Simulation summary

With r2SCAN+rVV10, we obtain for the O_i[0] defect in MnAc2O2Se2 in #2 (28-atom supercell) a M_tot per cell of 0.000 μB and a largest atomic spin magnetic moment of 4.148 μB.
Calculations on Sr substituting for La (6-fold site) in La3NbO7 in Pnma (1 in 12) with r2SCAN (remark: doubtful) yield a M_tot per cell of 1 μB.
With PBEsol, we obtain for the In_Pb defect in PbClBr in #62 (1 in every 8 substituted) a M_tot per cell of 1 μB and a largest atomic spin magnetic moment of 0.353 μB.
Calculations on the Ge_B defect in Ca4LiB3N6 in #229 (1 in every 6 substituted) with AM05 yield a M_tot per cell of 1 μB and a largest atomic spin magnetic moment of 0.249 μB.